1. orthorhombic intermetallic Zr₂AgAuZn₄ (Amm2, No. 38): SG4 (remark: doubtful: it includes the strain energy of another functional's geometry) ZrAuZn₂–ZrAgZn₂ mixing energy (Cmcm endmembers as reference) 1.979 meV per atom